First-principles data

We ran rev-vdW-DF2//r2SCAN+rVV10 on the reaction BCl3(g) + H* → BCl2* + HCl(g) (exchange with a surface group; the two bonds swap partners) at a surface Si atom on Si(110) surface with H termination (A = 1.25 nm² per surface cell) (remark: not checked against measurements) and found that its adsorption energy before reaction (negative if bound) is -0.28 eV, its reaction energy (from the separated reactants to the separated products) is 0.79 eV, its reaction energy (from the separated reactants to the adsorbed products, before desorption) is 0.63 eV and its desorption energy of the gaseous product is 0.15 eV. When the reaction Ru(dmbd)(CO)3 → Ru(dmbd)(CO)2* + CO (neutral ligand's displacement; dmbd = 2,3-dimethylbutadiene) on β-Si$_3$N$_4$(0001) with mixed NH$_2$ (6.0 per nm²) and NH (6.0 per nm²) termination (A = 1.50 nm² per surface cell) is calculated with r2SCAN+rVV10 (remark: not checked against measurements), the adsorption energy before reaction (negative if bound) is -0.59 eV, the reaction energy (from the separated reactants to the separated products) is 0.44 eV, the reaction energy (from the separated reactants to the adsorbed products, before desorption) is 0.26 eV and the desorption energy of the gaseous product is 0.18 eV. We ran r2SCAN+rVV10 on the ligand transfer O* + TiF4 → O-TiF3* + F*, which hands F to a top In atom (originally bonded to 5 O) on bare (111) facet of bixbyite-structured In$_2$O$_3$ (surface area of 1.78 nm² per cell) (remark: not checked against measurements) and found that its adsorption energy before reaction (negative if bound) is -1.96 eV. We ran ωB97M-V//r2SCAN+rVV10 on the reaction O-H* + HfCl4 → O-HfCl3* + HCl (first ligand exchange) on hydroxylated α-Al2O3(1-102), with 4.1 terminal OH and 4.1 bridging OH per nm² (A = 1.22 nm² per surface cell) (remark: not checked against measurements) and found that its adsorption energy before reaction (negative if bound) is -3.19 eV, its reaction energy (from the separated reactants to the separated products) is -2.03 eV, its reaction energy (from the separated reactants to the separated products, at the best site found) is -2.29 eV, its reaction energy (from the separated reactants to the adsorbed products, before desorption) is -2.33 eV and its desorption energy of the gaseous product is 0.30 eV. When the reaction In(CH3)3(g) → In(CH3)2* + CH3* (dissociative adsorption) at two atoms of one trimer (bare As and bare As) on clean (111)B surface of GaAs with 2×2 reconstruction (A = 1.66 nm² per surface cell) is calculated with HSE06-D3(BJ)//r2SCAN+rVV10 (remark: not checked against measurements), the adsorption energy before reaction (negative if bound) is -0.77 eV and the reaction energy (from the separated reactants to the product, at the best site found) is -1.48 eV. When the etch step (*O)3SiF + SF4(g) → (*O)2SiF2 + *OSF3 (SF4 breaking the Si-O back bond) on amorphous SiO2 with 4.1 OH per nm² (at the Si that starts bonded to F at 1.58, O at 1.60, O at 1.61 and O at 1.63 Å, whose 1.60 Å bond breaks, 1.45 nm² cell) is calculated with rev-vdW-DF2//r2SCAN+rVV10 (remark: not checked against measurements; one patch of a glass that a learned potential made; one site of one small amorphous model; the reference surface relaxed to a lower form; the surface is metastable, as it has a lower form), the adsorption energy before reaction (negative if bound) is -0.49 eV and the reaction energy (from the separated reactants to the product) is 0.26 eV. We ran r2SCAN+rVV10 on the reaction MoCl5 → MoCl4* + Cl* (dissociative adsorption) on bare W(110) facet (A = 1.13 nm² per surface cell) (remark: not checked against measurements) and found that its adsorption energy before reaction (negative if bound) is -6.79 eV, its reaction energy (from the separated reactants to the product) is -7.04 eV and its reaction energy (from the separated reactants to the product, at the best site found) is -7.80 eV. When the reaction ZnEt2 → ZnEt* + Et* (dissociative adsorption) on bare Cu(111) facet (A = 0.88 nm² per surface cell) is calculated with rev-vdW-DF2//r2SCAN+rVV10 (remark: not checked against measurements), the adsorption energy before reaction (negative if bound) is -0.75 eV and the reaction energy (from the separated reactants to the product) is -1.07 eV. When the reaction SiH2Cl2(g) → SiHCl2* + H* (dissociative adsorption) at the two atoms of one dimer (bare Si and bare Si) on clean Si0.75Ge0.25(001)-2×1 (2.41 nm² cell) is calculated with RPBE//r2SCAN+rVV10 (remark: not checked against measurements; one random arrangement of the alloy), the adsorption energy before reaction (negative if bound) is 0.20 eV and the reaction energy (from the separated reactants to the product) is -1.60 eV. We ran r2SCAN+rVV10 on the reaction SiH3CH3(g) → SiH2CH3* + H* (dissociative adsorption) at the two atoms of one dimer (bare Si and bare Si) on clean Si0.25Ge0.75(001)-2×1, strained to the lattice of Si (−3.0%) (2.36 nm² cell) (remark: not checked against measurements; one random arrangement of the alloy) and found that its adsorption energy before reaction (negative if bound) is -0.52 eV and its reaction energy (from the separated reactants to the product) is -2.26 eV. When the reaction SiHCl(g) → SiHCl* (addition to dangling bonds; the Si atom bridges the two sites) at two neighbouring top atoms (bare C and bare C) on 4H-SiC(000$\bar{1}$) that is otherwise covered with H (A = 0.98 nm² per surface cell) is calculated with HSE06-D3(BJ)//r2SCAN+rVV10 (remark: not checked against measurements; one of the step's bonds has already formed), the adsorption energy before reaction (negative if bound) is -3.36 eV. When the etch step (*Ge)3GeCl + Cl2(g) → (*Ge)2GeCl2 + *GeCl (Cl2 breaking the Ge-Ge back bond) on Ge(111) with one Cl bonded to every outermost Ge atom (surface area of 1.25 nm² per cell) is calculated with RPBE//r2SCAN+rVV10 (remark: not checked against measurements), the adsorption energy before reaction (negative if bound) is 0.10 eV. We ran r2SCAN+rVV10 on the reaction Ru(dmbd)(CO)3 → C9H9O3Ru* + H* (dissociative adsorption; dmbd = 2,3-dimethylbutadiene) on bare Pt(111) facet (A = 1.07 nm² per surface cell) (remark: not checked against measurements; its electronic state is in doubt) and found that its adsorption energy before reaction (negative if bound) is -2.94 eV and its reaction energy (from the separated reactants to the product) is -2.83 eV. We ran rev-vdW-DF2//r2SCAN+rVV10 on the reaction Ge2H6(g) → Ge2H5* + H* (dissociative adsorption; Ge2H5 goes to the Ge atom and H to the Si atom) at neighbouring atoms of two dimers in one row (bare Si and bare Ge) on clean Si(001)-2x1 (A = 2.36 nm² per surface cell) (remark: not checked against measurements) and found that its adsorption energy before reaction (negative if bound) is -0.65 eV and its reaction energy (from the separated reactants to the product) is -1.87 eV. When the etch step CH2F2(g) → CH2F (on 1 Hf and 1 O) + F (on 1 Hf) (CH2F2 breaking its C-F bond) on bare amorphous HfO2 (1.19 nm² cell) is calculated with ωB97M-V//r2SCAN+rVV10 (remark: not checked against measurements; one patch of a glass that a learned potential made), the adsorption energy before reaction (negative if bound) is -0.98 eV and the reaction energy (from the separated reactants to the product) is -3.10 eV. We ran rev-vdW-DF2//r2SCAN+rVV10 on the reaction SiH2Cl2(g) → SiHCl2* + H* (dissociative adsorption) at the two atoms of one dimer (bare Si and bare Si) on adsorbate-free Si(001)-2×1 with one Ga atom on the nearest crystallographically similar top site not bonded to the site (A = 2.36 nm² per surface cell) (remark: not checked against measurements) and found that its adsorption energy before reaction (negative if bound) is -0.56 eV and its reaction energy (from the separated reactants to the product) is -2.19 eV. We ran RPBE//r2SCAN+rVV10 on the reaction O-H* + Si2Cl6 → O-Si(SiCl3)Cl2* + HCl (first ligand exchange; SiCl3 = trichlorosilyl) on hydroxylated β-Ga2O3(010), with 5.8 terminal OH and 5.8 bridging OH per nm² (1.37 nm² cell) (remark: not checked against measurements) and found that its adsorption energy before reaction (negative if bound) is 0.99 eV, its reaction energy (from the separated reactants to the separated products) is 0.54 eV, its reaction energy (from the separated reactants to the adsorbed products, before desorption) is 0.71 eV and its desorption energy of the gaseous product is -0.17 eV. We ran r2SCAN+rVV10 on the reaction NH3(g) → NH2* + H* (dissociative adsorption; NH2 goes to the Ga atom and H to the N atom) at two bonded surface atoms (bare Ga and bare N) on clean GaN(10-10), strained by −3.0% in its plane (1.24 nm² cell) (remark: not checked against measurements) and found that its adsorption energy before reaction (negative if bound) is -1.76 eV and its reaction energy (from the separated reactants to the product) is -2.53 eV. When the reaction Zn(CH3)2(g) → ZnCH3* + CH3* (dissociative adsorption; ZnCH3 goes to the P atom and CH3 to the In atom) at the two atoms of one dimer (bare In and bare P) on bare InP(001)(2×4) mixed-dimer surface (A = 2.77 nm² per surface cell) is calculated with rev-vdW-DF2//r2SCAN+rVV10 (remark: not checked against measurements), the adsorption energy before reaction (negative if bound) is -0.41 eV and the reaction energy (from the separated reactants to the product) is -0.97 eV. We ran rev-vdW-DF2//r2SCAN+rVV10 on the reaction SiH2Cl2(g) → SiH2Cl* + Cl* (dissociative adsorption) at the two atoms of one dimer (bare Si and bare Si) on Si(001)-2×1 with H background coverage around the reaction site and one Sn surface atom at the nearest like site not bonded to that site (A = 2.36 nm² per surface cell) (remark: not checked against measurements) and found that its adsorption energy before reaction (negative if bound) is -0.40 eV and its reaction energy (from the separated reactants to the product) is -2.25 eV. When the reaction Ti(NMe2)4 → Ti(NMe2)3* + NMe2* (dissociative adsorption) on bare Mo(110) facet (A = 1.12 nm² per surface cell) is calculated with RPBE//r2SCAN+rVV10 (remark: not checked against measurements), the adsorption energy before reaction (negative if bound) is 0.04 eV, the reaction energy (from the separated reactants to the product) is 0.37 eV and the reaction energy (from the separated reactants to the product, at the best site found) is -0.47 eV.